Calculated properties

compound	space group	system	theory	remark	substitutional energy [eV]
Cr$_5$CuSe$_8$	I-4m2	zinc-on-chromium substitution (ZnCr) (4-fold site), sublattice concentration 1/10	DFT-LDA	doubtful: it includes the strain energy of another functional's geometry	-1.4